| Crystal | Symmetry | System | Method | Energy gain upon relaxation [eV] | Mean intra-island bond length [Å] | Average height above the clean terrace [Å] |
|---|---|---|---|---|---|---|
| Cu | Fm-3m | triangular 15-atom Cu island on the (111) surface, unreconstructed, one layer high on the crystal's own sites, 6×6 cell, bounded by A steps (square microfacets) | PBEsol | 0.36 | 2.468 | 1.97 |